- MgNi4CoO8 [P-1]: r2SCAN+U B/G 1.76, vl 7.18 km s⁻¹, transverse elastic wave velocity vt 4.08 km s⁻¹, average sound speed v_avg 4.54 km s⁻¹, Debye temp. 628 K, minimum lattice thermal conductivity 1.8 W/m-K
- Tl3PaPu3S8 [R-3m]: r2SCAN+rVV10 size of the spin moment per protactinium atom with spin-orbit interaction included 0.69 μ_B, size of the spin moment per plutonium atom with spin-orbit interaction included 4.57 μ_B
- Pb2MoO5 [C2/m]: r2SCAN shifted to the HSE06 gap real part of the refractive index at 589 nm with the electric field 37° off the a axis 2.17, refractive index nb at 589 nm 2.20, 589 nm refractive index for polarization 13° off the c-axis 2.27; vs measured: refractive index = 2.226 (mean index)
- C17H20O3 [P-1]: r2SCAN+rVV10 shifted to the HSE06 gap n (λ = 589 nm, E at 22° to b) 1.56, real part of the refractive index at 589 nm with the electric field 33° off the a axis 1.75, 589 nm refractive index for polarization 37° off the c-axis 1.84
- EuRuGa [P4/nmm]: r2SCAN meta-GGA imaginary part of the interband dielectric function at 3 eV 12, imaginary part of the interband dielectric function at 5 eV 6.1
- NiPt2 [Pnma]: r2SCAN meta-GGA Drude plasma frequency 4.38 eV, root mean square (RMS) electron velocity on the Fermi surface 3.41 ×10⁵ m/s, bulk resistivity × electron mean free path 10.2 ×10⁻¹⁶ Ω m², minimum unscreened plasma frequency 4.19 eV, maximum plasma energy ħω_p 4.64 eV, ρλ product along the best axis 9.38 ×10⁻¹⁶ Ω m²
- MgIn2 [Cmcm]: r2SCAN meta-GGA bandwidth of hyperbolic dispersion 0.00 eV, average interband dielectric loss factor ε″ over the 800–2500 nm band 64
- Ca8Ga2Si [C2/m]: r2SCAN meta-GGA mean atoms-in-molecules (AIM) basin volume for Ca 19.1 Å³, mean atoms-in-molecules (AIM) basin volume for Ga 60.2 Å³, mean atoms-in-molecules (AIM) basin volume for Si 60.0 Å³
- Sc3Ru2In [P4/mmm]: r2SCAN meta-GGA formation energy per atom -0.64 eV/atom
- BaCoF6 [C2/m]: r2SCAN+U mass per unit volume 4.75 g cm⁻³
- Ba2AgZn [Amm2]: r2SCAN meta-GGA small-sphere absorption in water over the 400–700 nm range 42 μm²/μm³, small-sphere absorption in water over the 700–1350 nm range 5.9 μm²/μm³
- β-LiAsSe2: r2SCAN meta-GGA distance between the nearest arsenic and selenium atoms 2.33 Å, distance between the nearest lithium and selenium atoms 2.79 Å
- SrLaZnIn [F-43m]: r2SCAN meta-GGA B0 40 GPa
- Mn3Rh3Se8 [R-3m]: r2SCAN meta-GGA Drude plasma frequency 1.28 eV, root mean square (RMS) electron velocity on the Fermi surface 2.32 ×10⁵ m/s, bulk resistivity × electron mean free path 79.7 ×10⁻¹⁶ Ω m², minimum unscreened plasma frequency 1.19 eV, maximum plasma energy ħω_p 1.44 eV, ρλ product along the best axis 67.9 ×10⁻¹⁶ Ω m²
- RbK2NaI4 [P2/m]: r2SCAN+rVV10 absolute value of eQV_zz/h at the sodium nucleus 0.223 MHz, frequency of the uppermost Na NQR line 0.112 MHz
- Mg3Pd4Bi [R-3m]: r2SCAN meta-GGA real relative permittivity (n² − k²) at 633 nm -8.2, dielectric loss factor ε″ at 633 nm wavelength 11